Computed values

Task: estimate the HSE06 result for trigonal ordered Mg0.375Hg0.125Zn0.5Se (P3m1) (-3% biaxial (0001) strain at constant perpendicular cell length).
Answer: computed lowest direct band-gap energy E_dir 1.596 eV, energy difference ΔE with respect to the unstrained lattice 19.68 meV/atom and average in-plane stress (tensile positive) -4.306 GPa

Q: What does PBEsol give for HgBe4SSe4 (R3m)?
A: The computed lowest direct band-gap energy E_dir is 0.645 eV.

Q: What does OFR2 give for monoclinic Ga4In2Te5Se (Cm) (-1.5% (010) biaxial strain)?
A: The computed lowest direct band-gap energy E_dir is 0.964 eV.

Task: estimate the HSE06+D3 result for triclinic C5H3BrN2O2 (P1) (at p = 4 GPa).
Answer: computed lowest direct band-gap energy E_dir 3.197 eV and median of the optical transition energies 8.461 eV